Calculated properties

the aqueous cleavage of the Si-O bond of Si(OH)F2-OSiH3 (a cluster model of SiO2) by water (helped by ethylenediamine), 3 further explicit waters, etchant at 1 mol/L, an alternative to the lowest path found, associative path by r2SCAN-D4/SMD//B3LYP-D4 (remark: this method missed its lab check) => largest free energy barrier at 25 °C measured from the reactants or any preceding minimum 44.6 kJ/mol
cyclo[CH(SiI2)CHCHCHCH]* on Ni/Si-terminated NiSi(111) by RPBE//rev-vdW-DF2 (remark: the same calculation in rev-vdW-DF2 missed its lab check) => ΔEf [HI(g)/SiH4(g)/CH4(g)/H2(g) reference] 4.58 eV
clean TiN(100), Si atom (bonded to O and 3 C) of intact adsorbed SiMe3(OEt), at a coverage of 0.86/nm² by r2SCAN ΔSCF on r2SCAN+rVV10 geometries (remark: not checked against measurements) => initial-state part of the Si 2p3/2 shift (relative to Si bonded to O and 3 C in gaseous SiMe3(OEt), after adding the adsorbate-free surface's work function) 1.03 eV
(Al, Si)-codoped ZrO2 in the antipolar Pbca structure (12.5% and 6.25% cation substitution, respectively, with compensating vacancies at 3.12% of O sites), σ = 0, single SQS configuration, Zr26Al4Si2O62 by r²SCAN (remark: not checked against measurements; the polar phase is strongly distorted) => ΔE vs. Pca2_1 -29.0 meV per formula unit